First-principles data

AgBiSnSe₃ (#12)
functional: r²SCAN+rVV10
theoretical least direct gap: 0.56 eV

Cs2Mn4SnTe3 (Amm2)
functional: r²SCAN+rVV10
volume: 32 Å³/atom

CsAgF2 (P4/mmm)
functional: r²SCAN
volume: 25 Å³/atom

Ti₆PdSb₂ (#189)
functional: PBEsol
remark: metallic, and in good metals electrons carry most of the heat
Debye mean of the sound speeds: 3.43 km/s
highest sound speed in any direction: 5.86 km/s
lowest sound speed in any direction: 2.81 km/s
acoustic impedance of a polycrystal: 38.2 MRayl
least lattice thermal conductivity at 300 K by Cahill's model: 0.87 W/(m K)